Simulation summary

monoclinic K2ThPbSeS3 (Pm) by PBEsol → transverse wave speed cT in a polycrystalline solid 2.066 km s⁻¹, Debye temperature (elastic) 223.7 K
trigonal Be3Hg2ZnS6 (P3m1) by MS0 → volume 18.7 Å³ per atom